First-principles data

At the HSE level, cubic ZnCuAuRh [No. 216] shows a density of states N(E) averaged over approximately E_F ± 0.4 eV of 0.178 states/eV per atom.

According to GGA-PBEsol, Cs_K in monoclinic GaKH [No. 12] (substitution level 1/24) has a substitutional energy of 0.13 eV.